* Ge2HfTa2Ti (space group #99): HSE06 hybrid DFT calculated bandgap 0.0 eV
* Cr7Ta (space group #139): DFT-LDA calculated bandgap 0.0 eV